{"compound": "Zn₂BeSe₃", "space_group": "No. 44", "method": "WC", "calculated bandgap [eV]": 1.9}
{"compound": "CdSb₂", "space_group": "No. 98", "method": "hybrid DFT (HSE06)", "calculated bandgap [eV]": 0.4}
{"compound": "BaSrNBr", "space_group": "No. 166", "method": "hybrid DFT (HSE06)", "calculated bandgap [eV]": 2.4}
{"compound": "W2Ni", "space_group": "I4/mcm", "method": "AM05", "calculated bandgap [eV]": 0.0}
{"compound": "LuHTeSe", "space_group": "No. 6", "method": "DFT (r2SCAN)", "calculated bandgap [eV]": 1.2}
{"compound": "SiO₂", "space_group": "No. 87", "method": "GW (G₀W₀@r2SCAN)", "calculated bandgap [eV]": 9.7, "experiment": "SiO2 (amorphous, fused silica): band gap = 9.0 eV (298 K)"}
{"compound": "Hg₅Be₃S₆Se₂", "space_group": "No. 156", "method": "M06-SX", "calculated bandgap [eV]": 0.5}
{"compound": "Ge3S4Se2", "space_group": "P3m1", "method": "HSE06+D3(BJ)", "calculated bandgap [eV]": 0.7}
{"compound": "TiZn₂Se₂S₂", "space_group": "No. 42", "method": "DFT (r2SCAN)", "calculated bandgap [eV]": 1.2}
{"compound": "B1 BaO", "method": "hybrid DFT (HSE06)", "calculated bandgap [eV]": 3.3, "experiment": "band gap = 3.98 eV (NaCl structure, 2 K, direct, at X)"}
{"compound": "HfSrN₂", "space_group": "No. 129", "method": "hybrid DFT (HSE06)", "calculated bandgap [eV]": 2.7}
{"compound": "SrAg5Cd", "space_group": "I-4m2", "method": "HSE12s", "calculated bandgap [eV]": 0.0}
{"compound": "Ga₃NP₂", "space_group": "No. 44", "system": "+1.6% biaxial (001) strain at constant perpendicular cell length", "method": "MS-PBEl", "calculated bandgap [eV]": 0.5}
{"compound": "SnIn₂MgO₆", "space_group": "No. 146", "system": "uniaxial [11̄00] strain of +0.5%", "method": "PBEsol+D3", "calculated bandgap [eV]": 1.8}
{"compound": "ZnLiKTe₂", "space_group": "No. 119", "method": "r2SCANh", "calculated bandgap [eV]": 2.5}
{"compound": "TaBe₂", "space_group": "No. 191", "method": "LAK", "calculated bandgap [eV]": 0.0}